Task: estimate the HSE (33% exact exchange) defect energies in mass action result for SnS, doped with 10^18.25 cm⁻³ Na, grown at 300 °C with anion share 1 (remark: in holes, at the solubility limit).
Answer: log10 of the doping limit per cm³ 19.01

Task: estimate the VASP (PBEsol) result for a solid solution of 40% Si in Ge grown at 900 °C and containing 10^19.33 Ga dopant atoms per cm³ (remark: in holes, at the solubility limit).
Answer: log10 of the doping limit per cm³ 20.77

Q: What does HSE (33% exact exchange) defect energies in mass action give for a crystal of SnSe grown at anion share 1 and a temperature of 520 °C, with sodium doping of 10^17.5 per cm³ (remark: in holes, at the solubility limit)?
A: The log10 of the doping limit per cm³ is 19.68.

Q: What does VASP (PBEsol with hybrid band edges) give for Ge, doped with 10^17.8 cm⁻³ Ga, grown at 600 °C with 10^−1 bar of hydrogen, annealed at 300 °C (remark: in holes, at the solubility limit)?
A: The log10 of the doping limit per cm³ is 20.39.

Task: estimate the DFT code (r²SCAN) result for GaSb grown in a hydrogen ambient (10^0 bar, 700 °C, anion share 0.5) with Zn at a doping level of 10^20.53 cm⁻³ (remark: in holes, at the solubility limit).
Answer: log10 of the doping limit per cm³ 20.72

Q: What does VASP (PBEsol with hybrid band edges) give for a crystal of ZnTe grown at anion share 0.1 and a temperature of 750 °C, with arsenic doping of 10^16.75 per cm³ (remark: in holes, at the solubility limit)?
A: The log10 of the doping limit per cm³ is 19.10.

Task: estimate the DFT code (r²SCAN) result for a crystal of GaAs grown at anion share 0.2 and a temperature of 1000 °C, with zinc doping of 10^19.12 per cm³ (remark: in holes, at the solubility limit).
Answer: log10 of the doping limit per cm³ 20.45

Q: What does VASP (PBEsol with hybrid band edges) give for ZnTe doped to 10^17 atoms/cm³ with phosphorus and to 10^17.5 atoms/cm³ with sulfur (grown at 900 °C, anion share 0.6) (remark: in holes, at the solubility limit)?
A: The log10 of the doping limit per cm³ is 18.84.